First-principles data

At the rev-vdW-DF2 level, atomic F coadsorbed with a pre-existing C adlayer (9.3 atoms nm⁻²) on Al-terminated Al₃Ta(110) (1.4 nm² cell) (remark: the surface itself rearranges; the layer rearranges into a lower form than its reference; the search may have missed a lower arrangement of the layer; may include a further rebuilding of the surface) shows a d_min(F–Al), adsorbate F to surface Al of 1.86 Å.